First-principles data

With ωB97M-V/SMD//B3LYP-D4, we obtain for the first intermediate in Sn–O bond rupture by aqueous HF$_{2}$⁻ attack on a Sn(OH)$_{3}$–OSn(OH)$_{3}$ cluster representing SnO$_{2}$ (4 further explicit waters, etchant at 1 mol/L, a path on which the metal first binds the new group; at this point: with the bond whole and a new group other than water on the metal) a Sn-O Wiberg bond order (bond to the leaving group) of 0.40, an IAO charge on the central Sn atom of 1.98 e, an IAO charge on the leaving O of -0.86 e and a Sn–F Wiberg index for the newly created bond of 0.45.